Calculated properties

Task: estimate the ωB97M-V//r2SCAN+rVV10 result for the reaction N-H* + Si(nPr)(OMe)3 → N-Si(nPr)(OMe)2* + MeOH (Si(nPr)(OMe)3 = trimethoxy(propyl)silane) on amorphous Si3N4 with 4.3 NH2 and 4.3 NH per nm² (1.16 nm² cell) (remark: not checked against measurements; its edge-sharing tetrahedra may be unusually reactive; one patch of a glass that a learned potential made; the slab has a lower form).
Answer: ΔE, separated reactants → adsorbed products -0.75 eV, net reaction energy with reactants and products at infinite separation -0.20 eV and energy of desorption of the volatile product 0.55 eV

Q: What does optB88-vdW//r2SCAN+rVV10 give for the reaction O-H* + Ru(EtCp)(NC4H4) → O-Ru(EtCp)* + pyrrole (Ru(EtCp)(NC4H4) = (ethylcyclopentadienyl)(pyrrolyl)ruthenium) on hydroxylated monoclinic ZrO2(-111), with 4.5 bridging OH per nm² (1.33 nm² cell) (remark: not checked against measurements)?
A: The ΔE, separated reactants → adsorbed products is -1.23 eV, the net reaction energy with reactants and products at infinite separation is -0.10 eV, the reaction energy between isolated reactants and isolated products, surface annealed is -0.19 eV and the energy of desorption of the volatile product is 1.13 eV.

Task: estimate the rev-vdW-DF2 result for CH3CH2OH* → CH2CH2OH* + H* on Ir(111) (remark: not checked against measurements).
Answer: reaction energy at infinite separation of the adsorbed species -0.23 eV

Task: estimate the HSE06-D3(BJ)//r2SCAN+rVV10 result for the reaction O-[C5H13O2Si]* + RuCp2 → O-Ru(C5H5)* + [C5H13O2Si]C5H5 (RuCp2 = bis(cyclopentadienyl)ruthenium) at a full inhibitor layer of trimethoxy(propyl)silane (bound by Si(nPr)(OMe)3 + H* → SiC5H13O2* + CH4O; 2.8 per nm²), less one molecule per cell, on amorphous SiO2 with 4.1 OH per nm² (1.45 nm² cell) (remark: not checked against measurements; one patch of a glass that a learned potential made; the slab has a lower form).
Answer: ΔE, separated reactants → adsorbed products 3.19 eV

Task: estimate the optB88-vdW//rev-vdW-DF2 result for SiN_ads → N_ads + Si_ads on the (110) surface of molybdenum (remark: not checked against measurements).
Answer: reaction energy at infinite separation of the adsorbed species -0.42 eV

Q: What does rev-vdW-DF2 give for the reaction CH3OH* → CH3O* + H* on Rh(111) (remark: not checked against measurements)?
A: The reaction energy at infinite separation of the adsorbed species is -0.20 eV.

Task: estimate the HSE06-D3(BJ)//r2SCAN+rVV10 with a ωB97M-V cluster correction result for the etch step H(g) → H (on its neighbour Si), with the surface's Ge-Si parted (the first reaction of H• near the Ge-Si back bond of (*Si)2(*SiF)GeF) on Si0.5Ge0.5(100)-(2×1), with one F on each dimer atom (at a site where one Si atom starts bonded to Si at 2.35, Ge at 2.39, Ge at 2.40, Ge at 2.40 Å, 1.22 nm² cell) (remark: not checked against measurements; one random arrangement of the alloy).
Answer: ΔE_rxn (separated reactants → product) -1.17 eV

Task: estimate the r2SCAN+rVV10//rev-vdW-DF2 result for the reaction chain-C6* → CCCCC* + C* on Al/Ir-terminated IrAl(110) (chain-C6: a chain of bare carbon atoms) (remark: not checked against measurements).
Answer: reaction energy at infinite separation of the adsorbed species 0.58 eV

Q: What does RPBE//rev-vdW-DF2 give for bond scission in SiBr3I* yielding SiBr3* + I* on hexagonal MoSi2(10-11) terminated by Si atoms (remark: not checked against measurements; the surface itself rearranges)?
A: The reaction energy at infinite separation of the adsorbed species is -0.50 eV.

Q: What does ωB97M-V//r2SCAN+rVV10 give for the reaction O-H* + TiCl4 → O-TiCl3* + HCl on amorphous Al2O3 with 7.2 OH/nm² (1.11 nm² cell) (remark: not checked against measurements; one patch of a glass that a learned potential made; other bonds change too; the slab has a lower form)?
A: The ΔE, separated reactants → adsorbed products is -1.43 eV, the net reaction energy with reactants and products at infinite separation is -1.02 eV and the energy of desorption of the volatile product is 0.42 eV.

Task: estimate the optB88-vdW//rev-vdW-DF2 result for the reaction CH3C(C)CH* → CH3CC* + CH* on W(110) (remark: not checked against measurements).
Answer: reaction energy at infinite separation of the adsorbed species -1.21 eV

Q: What does rev-vdW-DF2 give for MoO2I2* → MoOI2* + O* on the Si-terminated Mo3Si(110) surface (remark: this method puts whole depositions too far uphill)?
A: The reaction energy at infinite separation of the adsorbed species is 0.04 eV.

Task: estimate the RPBE//rev-vdW-DF2 result for the reaction CH2C(CH2)NH* → CH2C(CH2)N* + H* on Al-terminated θ-CuAl2(001) (remark: not checked against measurements; the surface itself rearranges).
Answer: reaction energy at infinite separation of the adsorbed species 0.03 eV

Task: estimate the r2SCAN+rVV10//rev-vdW-DF2 result for the formation of SiH3SiHSiH3* and H* from Si3H8* on the Ni/Si-terminated NiSi(111) slab at an initial coverage of 2.6 Si* per nm² (1.16 nm² cell) (remark: not checked against measurements).
Answer: reaction energy at infinite separation of the adsorbed species -1.01 eV

Task: estimate the r2SCAN+rVV10//rev-vdW-DF2 result for the reaction Ru(acac)2(CO)* → Ru(acac)(CO)* + acac* on Al-terminated RuAl(100) (acac: acetylacetonate) (remark: this method puts whole depositions too far uphill).
Answer: reaction energy at infinite separation of the adsorbed species 0.04 eV

Task: estimate the r2SCAN+rVV10 result for the reaction Ta(NMe2)5 → Ta(NMe2)4* + NMe2* (Ta(NMe2)5 = pentakis(dimethylamido)tantalum) at a full inhibitor layer of bis(dimethylamino)dimethylsilane (bound by SiMe2(NMe2)2 → SiC6H17N2* + ½ H2; 1.9 per nm²) on bare Ru(0001) (1.57 nm² cell) (remark: not checked against measurements; a product has no bond to the surface, and might desorb; the inhibitors move aside, over an unknown barrier).
Answer: ΔE, separated reactants → adsorbed products 0.80 eV

Task: estimate the HSE06-D3(BJ)//r2SCAN+rVV10 result for the reaction O-[C5H13O2Si]* + MoO2Cl2 → O-MoOCl2(O[C5H13O2Si])* at a full inhibitor layer of trimethoxy(propyl)silane (bound by Si(nPr)(OMe)3 + H* → SiC5H13O2* + CH4O; 2.5 per nm²) on amorphous HfO2 with 6.7 OH/nm² (1.19 nm² cell) (remark: not checked against measurements; one patch of a glass that a learned potential made).
Answer: ΔE, separated reactants → adsorbed products -0.40 eV

Q: What does rev-vdW-DF2 give for the reaction CH2C* → CHC* + H* on Si-terminated ZrSi2(021) (axes c < a < b) (remark: not checked against measurements)?
A: The reaction energy at infinite separation of the adsorbed species is -0.01 eV.

Q: What does optB88-vdW//rev-vdW-DF2 give for the dissociation of adsorbed AlH2I into adsorbed AlH2 and I on the Al/Co-terminated CoAl(110) surface (remark: this method puts whole depositions too far uphill)?
A: The reaction energy at infinite separation of the adsorbed species is -0.16 eV.

Q: What does optB88-vdW//rev-vdW-DF2 give for Al(CH3CH(CH2)CH3)3Cl(ad) → Al(CH3CH(CH2)CH3)3(ad) + Cl(ad) on Al3Ta(110) (Al-terminated) (remark: this method puts whole depositions too far uphill)?
A: The reaction energy at infinite separation of the adsorbed species is 0.28 eV.

Task: estimate the RPBE//rev-vdW-DF2 result for the reaction Mo(N(CH3)2)(NH2)* → Mo(N(CH3)2)(NH)* + H* on Mo/N-terminated β-Mo2N(001) (remark: this method puts whole depositions too far uphill).
Answer: reaction energy at infinite separation of the adsorbed species 0.03 eV

Task: estimate the RPBE//rev-vdW-DF2 result for the dissociation of adsorbed RhH(PF3)3 into adsorbed Rh(PF3)3 and H on the Al/Rh-terminated RhAl(110) surface (remark: this method puts whole depositions too far uphill).
Answer: reaction energy at infinite separation of the adsorbed species -0.25 eV

Task: estimate the rev-vdW-DF2 result for the reaction Ru(dmbd)* → Ru(CH3C(CH2)C(CH2)CH2)* + H* on Ru/Si-terminated CsCl-type RuSi(110) (dmbd: 2,3-dimethylbutadiene) (remark: this method puts whole depositions too far uphill).
Answer: reaction energy at infinite separation of the adsorbed species 0.38 eV

Q: What does RPBE//r2SCAN+rVV10 give for the reaction GeH3C4H9(g) → GeH2C4H9* + H* (dissociative adsorption) at two bonded surface atoms (bare Si and bare Si) on H-covered Si(110) surface, apart from the reacting sites (1.25 nm² cell) (remark: not checked against measurements; other bonds change too; the product isn't quite the equation's)?
A: The reaction energy ΔE, separated reactants → product is -0.35 eV.